We ran r2SCAN on monoclinic Mg8Rh2Zn (C2/m, monoclinic) and found that its average partial charge on magnesium by Bader partitioning is 1.42 e, its average partial charge on rhodium by Bader partitioning is -4.37 e and its average partial charge on zinc by Bader partitioning is -2.62 e.

When trigonal CaZrIrO6 (P-31c, trigonal) is calculated with r2SCAN, the average partial charge on calcium by Bader partitioning is 1.67 e, the average partial charge on zirconium by Bader partitioning is 2.66 e, the average partial charge on iridium by Bader partitioning is 2.29 e and the average partial charge on oxygen by Bader partitioning is -1.10 e.

We ran r²SCAN+rVV10 on rhombohedral ordered Ga0.5Al0.5Sb (R3m, rhombohedral) and found that its average partial charge on gallium by Bader partitioning is 0.39 e, its average partial charge on aluminum by Bader partitioning is 1.81 e and its average partial charge on antimony by Bader partitioning is -1.10 e.

When orthorhombic Nb5Zn (Cmmm, orthorhombic) is calculated with r2SCAN, the average partial charge on niobium by Bader partitioning is 0.15 e and the average partial charge on zinc by Bader partitioning is -0.73 e.

We ran r2SCAN on orthorhombic PbS3O10 (Pbcn, orthorhombic) and found that its average partial charge on lead by Bader partitioning is 1.69 e, its average partial charge on sulfur by Bader partitioning is 3.96 e and its average partial charge on oxygen by Bader partitioning is -1.36 e.

When rhombohedral CsZn2ScBr8 (R-3, rhombohedral) is calculated with r²SCAN+rVV10, the average partial charge on cesium by Bader partitioning is 0.87 e, the average partial charge on zinc by Bader partitioning is 1.03 e, the average partial charge on scandium by Bader partitioning is 1.93 e and the average partial charge on bromine by Bader partitioning is -0.61 e.

We ran r2SCAN on Mg3Pd (P63cm) and found that its average partial charge on magnesium by Bader partitioning is 1.41 e and its average partial charge on palladium by Bader partitioning is -4.23 e.

When Cu3MgScSe4 (P-43m) is calculated with r2SCAN, the average partial charge on copper by Bader partitioning is 0.33 e, the average partial charge on magnesium by Bader partitioning is 1.67 e, the average partial charge on scandium by Bader partitioning is 1.64 e and the average partial charge on selenium by Bader partitioning is -1.07 e.

We ran r2SCAN on rhombohedral ThRhH6 (R-3m, rhombohedral) and found that its average partial charge on thorium by Bader partitioning is 2.32 e, its average partial charge on rhodium by Bader partitioning is -0.07 e and its average partial charge on hydrogen by Bader partitioning is -0.38 e.

When triclinic C16H13FO2S (P-1, triclinic) is calculated with r²SCAN+rVV10, the average partial charge on carbon by Bader partitioning is 0.06 e, the average partial charge on hydrogen by Bader partitioning is 0.07 e, the average partial charge on oxygen by Bader partitioning is -1.24 e, the average partial charge on sulfur by Bader partitioning is 1.39 e and the average partial charge on fluorine by Bader partitioning is -0.70 e.

When tetragonal MgCuAu14 (P4/mmm, tetragonal) is calculated with r2SCAN, the average partial charge on magnesium by Bader partitioning is 1.65 e, the average partial charge on copper by Bader partitioning is 0.44 e and the average partial charge on gold by Bader partitioning is -0.15 e.

We ran r2SCAN on trigonal YMgPt2Zn2 (P-3m1, trigonal) and found that its average partial charge on yttrium by Bader partitioning is 1.83 e, its average partial charge on magnesium by Bader partitioning is 1.60 e, its average partial charge on platinum by Bader partitioning is -1.79 e and its average partial charge on zinc by Bader partitioning is 0.07 e.

When monoclinic C10H8Ag3ClN2O4S2 (C2/c, monoclinic) is calculated with r²SCAN+rVV10, the average partial charge on chlorine by Bader partitioning is 3.26 e.

We ran r2SCAN on Ca2AgSn (P4/mmm) and found that its average partial charge on calcium by Bader partitioning is 1.34 e, its average partial charge on silver by Bader partitioning is -1.09 e and its average partial charge on tin by Bader partitioning is -1.59 e.

We ran r2SCAN on low-temperature monoclinic BaBiO3 (P2_1/c, monoclinic) and found that its average partial charge on barium by Bader partitioning is 1.60 e, its average partial charge on bismuth by Bader partitioning is 2.25 e and its average partial charge on oxygen by Bader partitioning is -1.28 e.

When rhombohedral YAlS3 (R-3, rhombohedral) is calculated with r2SCAN, the average partial charge on yttrium by Bader partitioning is 2.04 e, the average partial charge on aluminum by Bader partitioning is 2.36 e and the average partial charge on sulfur by Bader partitioning is -1.47 e.

We ran r2SCAN on monoclinic NaHS3 (P2_1, monoclinic) and found that its average partial charge on sodium by Bader partitioning is 0.88 e, its average partial charge on hydrogen by Bader partitioning is 0.14 e and its average partial charge on sulfur by Bader partitioning is -0.34 e.

When orthorhombic VFe4Ga (Cmmm, orthorhombic) is calculated with r2SCAN, the average partial charge on vanadium by Bader partitioning is 0.86 e, the average partial charge on iron by Bader partitioning is -0.16 e and the average partial charge on gallium by Bader partitioning is -0.23 e.

We ran r2SCAN on orthorhombic LiRuO2 (Pnnm, orthorhombic) and found that its average partial charge on lithium by Bader partitioning is 0.89 e, its average partial charge on ruthenium by Bader partitioning is 1.42 e and its average partial charge on oxygen by Bader partitioning is -1.16 e.

When monoclinic NiAu6Zn2 (C2/m, monoclinic) is calculated with r2SCAN, the average partial charge on nickel by Bader partitioning is 0.25 e, the average partial charge on gold by Bader partitioning is -0.27 e and the average partial charge on zinc by Bader partitioning is 0.69 e.

We ran r2SCAN on Sr4HgF10 (I4/m) and found that its average partial charge on strontium by Bader partitioning is 1.72 e, its average partial charge on mercury by Bader partitioning is 1.37 e and its average partial charge on fluorine by Bader partitioning is -0.82 e.

When rhombohedral YScSeS (R3m, rhombohedral) is calculated with r2SCAN, the average partial charge on yttrium by Bader partitioning is 1.72 e, the average partial charge on scandium by Bader partitioning is 1.54 e, the average partial charge on selenium by Bader partitioning is -1.45 e and the average partial charge on sulfur by Bader partitioning is -1.81 e.

We ran r2SCAN on hexagonal TiCuSn (P6_3mc, hexagonal) and found that its average partial charge on titanium by Bader partitioning is 1.17 e, its average partial charge on copper by Bader partitioning is -0.56 e and its average partial charge on tin by Bader partitioning is -0.60 e.

We ran r2SCAN on triclinic Fe4Ni3 (P-1, triclinic) and found that its average partial charge on iron by Bader partitioning is 0.26 e and its average partial charge on nickel by Bader partitioning is -0.34 e.

We ran r2SCAN on triclinic Bi6HgO4(AsO4)4 (P-1, triclinic) and found that its average partial charge on bismuth by Bader partitioning is 2.04 e, its average partial charge on mercury by Bader partitioning is 1.18 e, its average partial charge on arsenic by Bader partitioning is 2.80 e and its average partial charge on oxygen by Bader partitioning is -1.23 e.

When Ni4Ir2Pt3 (C2/m) is calculated with r2SCAN, the average partial charge on nickel by Bader partitioning is 0.35 e, the average partial charge on iridium by Bader partitioning is -0.13 e and the average partial charge on platinum by Bader partitioning is -0.39 e.

When MgB3O3(OH)5·5H2O (P-1) is calculated with r²SCAN+rVV10, the average partial charge on magnesium by Bader partitioning is 1.78 e, the average partial charge on hydrogen by Bader partitioning is 0.63 e, the average partial charge on boron by Bader partitioning is 2.43 e and the average partial charge on oxygen by Bader partitioning is -1.43 e.

We ran r2SCAN on SnB4S7 (Pmn21) and found that its average partial charge on tin by Bader partitioning is 1.12 e, its average partial charge on boron by Bader partitioning is 1.61 e and its average partial charge on sulfur by Bader partitioning is -1.08 e.

We ran r2SCAN on rhombohedral Mg12In6Al (R-3, rhombohedral) and found that its average partial charge on magnesium by Bader partitioning is 1.28 e, its average partial charge on indium by Bader partitioning is -2.32 e and its average partial charge on aluminum by Bader partitioning is -1.43 e.

When Na3CoGa3O8 (R-3m) is calculated with r²SCAN+U, the average partial charge on sodium by Bader partitioning is 0.87 e, the average partial charge on cobalt by Bader partitioning is 1.65 e, the average partial charge on gallium by Bader partitioning is 1.96 e and the average partial charge on oxygen by Bader partitioning is -1.27 e.

When Zr4NiAg (P4/mcc) is calculated with r2SCAN, the average partial charge on zirconium by Bader partitioning is 0.72 e, the average partial charge on nickel by Bader partitioning is -1.65 e and the average partial charge on silver by Bader partitioning is -1.25 e.

When Li2SrYF8 (I-4) is calculated with r2SCAN, the average partial charge on lithium by Bader partitioning is 0.92 e, the average partial charge on strontium by Bader partitioning is 1.73 e, the average partial charge on yttrium by Bader partitioning is 2.41 e and the average partial charge on fluorine by Bader partitioning is -0.75 e.